First-principles data

At the ωB97X-D3(BJ) level, gaseous TaS2⁻ (singlet, anion of: tantalum disulfide) shows a r(Ta-S) (center to ligand) of 2.187 Å and an angle between two Ta–S bonds of 122 deg.